{"formula": "gaseous RuOCl2", "case": "name: dichlorooxoruthenium", "xc": "r²SCAN-D4//ωB97X-D3(BJ)", "remark": "not checked against measurements; a ground state's spin is unsure", "vertical ionization energy [eV]": 9.50, "adiabatic ionization energy [eV]": 9.47, "vertical electron affinity [eV]": 2.45, "adiabatic electron affinity [eV]": 2.78}
{"formula": "gas-phase ligand exchange Ru(C2H5)Cp(CO)2 + AlH3 → RuH(C2H5)(CO)2 + AlH2Cp", "xc": "PBE0-D3(BJ)//ωB97X-D3(BJ) (ωB97X-V for some structures)", "remark": "not checked against measurements", "reaction enthalpy at 298 K [kJ/mol]": 92.0}
{"formula": "gas-phase reaction GaCl3(PMe3) → GaCl3 + PMe3", "xc": "ωB97M-V//PBE0-D3(BJ)", "remark": "this method missed its lab check", "bond dissociation enthalpy at 298 K [kJ/mol]": 144.4, "Gibbs energy of reaction at 298 K and 1 bar [kJ/mol]": 98, "Gibbs energy of reaction at 500 K and 1 bar [kJ/mol]": 64, "Gibbs energy of reaction at 700 K and 1 bar [kJ/mol]": 30}
{"formula": "single gas-phase pair of neutral K and Ni atoms", "case": "lowest-energy state found, with respect to the isolated atoms", "xc": "scalar-relativistic CCSD(T)", "remark": "not checked against measurements", "interaction energy (0.5 Å apart) [eV]": 1014.2, "interaction energy (0.6 Å apart) [eV]": 539.9, "interaction energy (0.7 Å apart) [eV]": 293.8, "interaction energy (0.8 Å apart) [eV]": 169.2, "interaction energy (0.9 Å apart) [eV]": 102.6, "interaction energy (1 Å apart) [eV]": 64.22}
{"formula": "Al(CH3)2 adsorbed on Al-terminated θ-CuAl2(001) precovered with 6.8 CH3 per nm²", "case": "1.46 nm² cell", "xc": "optB88-vdW//rev-vdW-DF2", "remark": "the same calculation in rev-vdW-DF2 missed its lab check on clean surfaces; the surface itself rearranges; the layer rearranges into a higher form than its reference, and a lower one may exist", "formation energy (against Al(s), CH4(g) and H2(g)) [eV]": 1.25, "change in adsorption energy from the clean surface (positive if weaker) [eV]": 0.60}
{"formula": "180° domain wall parallel to (112̄0) in Al₀.₅₀₀Ga₀.₅₀₀N (wurtzite, P6_3mc)", "case": "inversion domain boundary of armchair type, one random atomic arrangement on 240 sites, no configurational averaging", "xc": "r²SCAN on r²SCAN+rVV10 geometries", "remark": "not checked against measurements", "wall energy [mJ/m²]": 339, "mean barrier for the wall to move one step, held flat [mJ/m²]": 330}
{"formula": "gaseous PdCl2(tmeda)", "case": "tmeda: tetramethylethylenediamine", "xc": "PBE0-D3(BJ)", "Pd-Cl distance (centre to ligand) [Å]": 2.268, "Pd-N distance (centre to ligand) [Å]": 2.107, "intrinsic atomic orbital charge on the central Pd [e]": 0.60, "Bader charge on the central Pd [e]": 0.67}
{"formula": "oxidation of the Si–Ge bond in the SiGe cluster model SiH₂(GeH₃)-GeH₃ by HO₂⁻ in water", "case": "3 additional explicit water molecules, 1 M etchant, stepwise oxidation", "xc": "LC-ωPBE-D3(BJ)/SMD//B3LYP-D4", "remark": "this method missed its lab check", "Gibbs energy of the reactant complex relative to the separated reactants (25 °C) [kJ/mol]": 19.9, "Gibbs energy of the first transition state relative to the separated reactants (Si-O forms, 25 °C) [kJ/mol]": 34.6, "Gibbs energy of the intermediate relative to the separated reactants (adduct, 25 °C) [kJ/mol]": 29.6, "Gibbs energy of the second transition state relative to the separated reactants (Ge-O forms, Si-Ge breaks and O-O breaks, 25 °C) [kJ/mol]": 84.6, "Gibbs energy of the product complex relative to the separated reactants (25 °C) [kJ/mol]": -409.1}
{"formula": "clean C54-TiSi₂(001) slab", "case": "C atom (bonded to H, 2 C and Ru; one of 4 alike) of intact adsorbed RuCp2, surface coverage 0.64 nm⁻²", "xc": "r²SCAN+rVV10", "remark": "the thin slab distorts; the surface is metastable, as it has a lower form; partly dissociated, with a bond stretched by over 18%", "bond length C-H [Å]": 1.08, "shortest bond length C-C [Å]": 1.40, "longest bond length C-C [Å]": 1.44, "bond length C-Ru [Å]": 2.31, "height above the adsorbate-free surface's top heavy atom [Å]": 4.0}
{"formula": "180° domain wall on (010) in ferroelectric orthorhombic Pca2_1 HfO₂ with Sr substituted for Hf at the wall", "case": "Pbca-type wall (tetragonal X2⁻ mode changes sign, polar layers in register), net charge -2, defect at fractional position (0, 0, 0) of the nonpolar parent, wall area 106 Å² per defect, wall migration by the shift-across path (O crosses the cation plane)", "xc": "PBEsol on r²SCAN+rVV10 geometries", "remark": "not checked against measurements; uncorrected for its images' field, which can attract the wall", "barrier for the wall to step through the defect (easier direction) [eV]": 1.498, "barrier for the wall to step through the defect (harder direction) [eV]": 1.600, "highest overall climb for the wall to pass the defect (easier direction) [eV]": 1.613, "highest overall climb for the wall to pass the defect (harder direction) [eV]": 1.712}
{"formula": "TiO₂ in the rutile structure with V on 2 of the Ti sites and N on 2 of the O sites in 8 formula units", "case": "most stable configuration found, cell and ions fully relaxed, P1 symmetry, ideal rutile axes (a ≤ b)", "xc": "LDA", "remark": "the same calculation in PBEsol on the r2SCAN+rVV10 structure missed its lab check", "optical permittivity along a": 8.30, "optical permittivity along b": 8.16, "optical permittivity along c": 9.34}
{"formula": "amorphous SiO₂ surface carrying 2.1 × 10¹⁴ OSi(CH3)3/cm² and 2.1 × 10¹⁴ OH/cm²", "case": "band of the rock of CH3 bonded to Si (mixed with the antisymmetric Si-C stretch of CH3 bonded to Si; motion of the slab's own bonds; the 3rd highest in wavenumber of 3 such; 10 modes per cell), in-plane cell area of 1.5 nm²", "xc": "r²SCAN+rVV10", "remark": "such values missed their lab check in r2SCAN+rVV10; one small patch, and a learned potential made the glass; less sure, as it couples to atoms that were held", "harmonic wavenumber of the band's lowest mode [cm-1]": 664, "harmonic wavenumber of the band's highest mode [cm-1]": 699}